Simulation summary

Crystal & Method & Forward barrier E_a,fwd, referenced to the adsorbed reactant [eV] \\
\hline
the reaction cyclo[C(CH2CH2)CH(O)CHCHCHCH]* → cyclo[C(CH2CH)CH(O)CHCHCHCH]* + H* on Ru(10-11) & RPBE//rev-vdW-DF2 & 0.34 \\